Task: estimate the r²SCAN+U result for Mg14CuCaO16 (Pmmm).
Answer: EFG tensor eigenvalue V_zz for Ca -5.01 ×10²¹ V/m², EFG asymmetry (Ca) 0.47, size of the Ca NMR quadrupolar coupling C_Q 4.94 MHz, highest NQR transition frequency for Ca 1.03 MHz, EFG tensor eigenvalue V_zz for Cu 19.2 ×10²¹ V/m² and EFG asymmetry (Cu) 0.67

Task: estimate the r2SCAN result for AlCo2Sc6 (Immm).
Answer: volume 19.6 Å³/atom

Q: What does r2SCAN give for Au14GeSb (Amm2)?
A: The average net Bader charge per Au atom is -0.07 e, the average net Bader charge per Ge atom is 0.38 e and the average net Bader charge per Sb atom is 0.56 e.

Task: estimate the r²SCAN+rVV10 result for Nd2LiRbS4 (Cmcm) (remark: 4f levels left out).
Answer: energy above the ground-state hull 0.0 meV/atom and density 4.11 g cm⁻³

Task: estimate the r²SCAN shifted to the HSE06 gap result for HfO2 (P21212).
Answer: threshold energy for direct absorption of 1 per micrometer 6.00 eV, calculated absorption threshold measured from the band-gap energy 0.23 eV, threshold energy for direct absorption of 10 per micrometer 6.69 eV, α_direct at λ = 589 nm 0.00 per μm and ideal solar cell efficiency for a 0.5 μm thick absorber with direct absorption only 0.0 %

Q: What does r²SCAN+U give for LiAgPuCl6 (P-31c)?
A: The width of the fully spin-polarized energy window below the VBM is 0.00 eV and the CBM offset between the two spin channels is 1.14 eV.

Q: What does r²SCAN+rVV10 give for C20H18I4N4O2 (P-1)?
A: The average volume of carbon atoms by Bader partitioning is 9.8 Å^3, the average volume of hydrogen atoms by Bader partitioning is 6.3 Å^3, the average volume of oxygen atoms by Bader partitioning is 16.9 Å^3, the average volume of nitrogen atoms by Bader partitioning is 18.2 Å^3 and the average volume of iodine atoms by Bader partitioning is 46.0 Å^3.

Q: What does r2SCAN give for Pt6Rh2Nb (C2/m)?
A: The volume is 15.1 Å³/atom.

Task: estimate the r²SCAN+rVV10 result for C8H5FeNO2S (P-1).
Answer: calculated E_gap 2.63 eV

Q: What does r²SCAN+rVV10 give for BaPtBi2 (Cmmm)?
A: The avg. Im ε_inter for λ from 800 to 2500 nm is 24.

Task: estimate the r²SCAN+U result for Mo2Mg4O9 (C2/c).
Answer: Mo atomic magnetic moment μ(Mo) 0.49 μ_B

Task: estimate the r2SCAN result for SnBi2O5 (Pnma).
Answer: Sn 5p orbital occupancy per atom 0.9, occupied Sn 5p band centre relative to the VBM -4.51 eV, O 2p orbital occupancy per atom 5.0 and occupied O 2p band centre relative to the VBM -2.85 eV

Task: estimate the r2SCAN result for Sn2Cu2Pr (P4/nmm).
Answer: Cu–Sn nearest-neighbor distance 2.53 Å and Pr–Cu nearest-neighbor distance 3.37 Å

Task: estimate the r²SCAN+rVV10 shifted to the HSE06 gap result for Sr2P2S6·10H2O (P-1).
Answer: threshold energy for direct absorption of 1 per micrometer 4.71 eV, calculated absorption threshold measured from the band-gap energy 0.15 eV, threshold energy for direct absorption of 10 per micrometer 5.04 eV, α_direct at λ = 589 nm 0.00 per μm and ideal solar cell efficiency for a 0.5 μm thick absorber with direct absorption only 0.0 %

Task: estimate the r2SCAN result for Pt2Pd3Mn2 (C2/m).
Answer: g(E_F) 0.81 per eV per atom

Q: What does r2SCAN give for Ta4NbW3 (Pmmm)?
A: The L* value is 75, the CIE 1976 a* coordinate is 3, the CIE 1976 b* coordinate is 0.00 and the CIELAB chroma is 3.